First-principles data

Calculations on the reaction Ru(acac)3* → Ru(acac)2* + acac* on Ru(0001) precovered with 5.0 O per nm² (1.59 nm² cell, acac: acetylacetonate) with RPBE//rev-vdW-DF2 (remark: the barrier may be far too high, as the path may not begin at the reactant's lowest pose; any barrier to entering the layer is left out; DFT didn't follow the whole path) yield an energy of the transition state relative to the gas-phase reactant of 2.86 eV.
Calculations on the reaction MoCp(CO)2(NO)* → Mo(cyclo[CCHCHCHCH])(CO)2(NO)* + H* on Mo(110) precovered with 9.1 CO per nm² (1.75 nm² cell) with r2SCAN+rVV10//rev-vdW-DF2 (remark: the same calculation in rev-vdW-DF2 missed its lab check on clean surfaces' barriers; the barrier may be too high, as the path starts above the reactants' lowest state; the layer rearranges into a higher form than its reference, and a lower one may exist; any barrier to entering the layer is left out) yield an energy of the transition state relative to the gas-phase reactant of -2.90 eV.